Simulation summary

Compound & Space group & Case & Method & Remark & Ionization potential [eV] & lab value \\
\hline
HfSiC2 & R3m & (11-20) surface, 6.6 Å film & HSE06@PBE & - & 4.16 & - \\
In3GaSe4 & Cm & sheet, 1 layer & HSE06@PBE & doubtful & 6.45 & - \\
wurtzite aluminum arsenide & - & (11$\bar{2}$0) slab, 12.0 Å film & PBEsol & - & 5.43 & AlAs (F-43m): ionisation energy 6 eV \\
GeSiO4 & Cmmm & (100) surface, 15.2 Å film & WC & - & 7.93 & - \\
beta-silicon nitride & - & (0001) slab, 5.8 Å film & PW91 & - & 6.23 & - \\
orthorhombic Cs$_{2}$SnBr$_{2}$I$_{4}$ & #44 & (1 1 0) slab, 20.6 Å film & HSE06@PBE & - & 6.42 & - \\
SnPb2Ge3 & I-4m2 & (100) surface, 4.5 Å film & PBE & - & 4.35 & - \\
monoclinic GeSi$_{2}$N$_{4}$ & #11 & (0 1 0) slab, 4.5 Å film & PBE & - & 5.94 & - \\
Si2CGe & Pmn21 & (100) surface, 8.4 Å film & PBE & - & 4.86 & - \\
MgBe2As2 & P-3m1 & (11-20) surface, 7.5 Å film & LAK & - & 5.00 & - \\
w-aluminum nitride & - & (10$\bar{1}$0) slab, 8.1 Å film & PBEsol & - & 5.71 & AlN (P63mc): ionisation energy 9.5 eV (air-exposed epitaxial film, unchanged after sputter and anneal, synchrotron ARUPS) \\
orthorhombic VS (vanadium monosulfide) & #62 & (1 0 0) slab, 5.8 Å film & PBE & - & 4.96 & - \\
monoclinic Sn$_{2}$AsPCl$_{2}$ & #6 & freestanding sheet, 2 layers & SCAN & doubtful & 4.68 & - \\
ferroelectric lithium niobate & - & (11$\bar{2}$0) slab, 5.2 Å film & PBE & - & 6.75 & - \\
LiSbSe2 & Cm & (010) surface, 11.2 Å film & PBE & - & 4.82 & - \\
SrCaSbI & P4/mmm & (110) surface, 13.2 Å film & PBE+D3(BJ) & - & 3.52 & - \\